Computed values

Formula, Space group, Functional, Result
RaAl(BO3)F2, "P-62c, hexagonal", r2SCAN shifted to the HSE06 gap, refractive index at 589 nm (across c) 1.65; refractive index at 589 nm (along c) 1.61
C4H4Cl4O3, "P2_1/c, monoclinic", r2SCAN+rVV10 shifted to the HSE06 gap, refractive index at long wavelengths 1.66; electronic permittivity 2.76; refractive index at 589 nm 1.68; birefringence at long wavelengths 0.206; birefringence at 589 nm 0.219; Abbe number 56
Ba2SrCu2HgO6, "P4/mmm, tetragonal", r2SCAN shifted to the HSE06 gap, refractive index at 589 nm (across c) 2.87; refractive index at 589 nm (along c) 2.21
Li3BiMnO6 (lithium bismuth manganese oxide), "C2, monoclinic", r2SCAN+U, mean electron effective mass 1.20 m_e
Sr3O2F, "Cmcm, orthorhombic", r2SCAN, formation energy -2.94 eV/atom
LuNi4B (lutetium nickel boride), "P6/mmm, hexagonal", r2SCAN, mean Bader basin volume (Lu) 13.5 Å³; mean Bader basin volume (Ni) 12.4 Å³; mean Bader basin volume (B) 7.6 Å³
Tl3Bi3NpS8 (thallium bismuth neptunium sulfide), "R-3m, rhombohedral", r2SCAN+rVV10, energy above hull 10 meV/atom; cohesive energy 3.71 eV/atom; density 6.80 g/cm³; formation energy with spin-orbit coupling -0.676 eV/atom
Sr2Mg2GeSi, "P-6m2, hexagonal", r2SCAN, quadrupole coupling size (Ge) 11.6 MHz; highest NQR line (Ge) 1.94 MHz; field gradient Vzz (Si) 0.83 ×10²¹ V/m²; field gradient's asymmetry (Si) 0.00
NH4AgMoS4, "I-4, tetragonal", r2SCAN+rVV10 shifted to the HSE06 gap, refractive index at 589 nm (across c) 3.11; refractive index at 589 nm (along c) 3.09
Cr(C3H6O)2(SCN)2, "P-1, triclinic", r2SCAN+rVV10, distance to the next valence band of its spin 1.04 eV
Nb2Ru3Si2, R3m, r2SCAN, mean Bader charge (Nb) 1.37 e; mean Bader charge (Ru) -0.93 e; mean Bader charge (Si) 0.03 e
C12H9Cl5FeN3P3, "P2_1/m, monoclinic", r2SCAN+rVV10, electron density of states mass 4.6 m_e; effective density of conduction states at 300 K 2.5e+20 per cm³; distance to the next conduction band 0.00 eV; hole density of states mass 22 m_e; effective density of valence states at 300 K 2.6e+21 per cm³; distance to the next valence band 0.00 eV
Ca3B2S6, C2/c, r2SCAN, elastic constant (C46) -6.2 GPa
ZrNiSi, Pnma, r2SCAN, interband ε2 (0.5 eV) 29; interband ε2 (0.75 eV) 42; interband ε2 (1 eV) 40; interband ε2 (1.25 eV) 34; interband ε2 (1.5 eV) 28; interband ε2 (2 eV) 21
CsK2UF6 (cesium potassium uranium fluoride), "R3, rhombohedral", r2SCAN+U, net magnetic moment 0.30 μB/atom
ScVGe (scandium vanadium germanide), "I4/mmm, tetragonal", r2SCAN+SOC, magnetic anisotropy constant 0.23 MJ/m³; magnetic anisotropy energy 0.075 meV per magnetic atom